Computed values

The reaction Zr* + 4 F* + 4 HCOOH(g) → Zr(HCOO)4(g) + 4 HF(g) at the added Zr atom (originally bonded to 6 F) on β-ZrF4(100) with one added ZrF4 unit (1.54 nm² cell) was studied in r2SCAN+rVV10 (remark: this method missed its lab check on which materials etch), where its overall reaction energy per atom removed equals 2.77 eV. Within RPBE//r2SCAN+rVV10, the reaction Ga* + 3 F* + 2 C2H6(g) → Ga vacancy + GaF(C2H5)2(g) + 2 HF(g) at a top Ga atom (originally bonded to 6 F) on sixfold-coordinated site on GaF3(01-12) (lateral cell area of 2.01 nm²) (remark: r2SCAN+rVV10 missed its lab check on which materials etch) is found to have an overall reaction energy per atom removed of 3.75 eV. The reaction Al* + 3 F* + 3 CH3SH(g) → Al vacancy + Al(SCH3)3(g) + 3 HF(g) at a top Al atom (originally bonded to 6 F) on six-coordinate site of α-AlF3(01-12) (lateral cell area of 1.92 nm²) was studied in ωB97M-V//r2SCAN+rVV10 (remark: r2SCAN+rVV10 missed its lab check on which materials etch), where its overall reaction energy per atom removed equals 7.82 eV.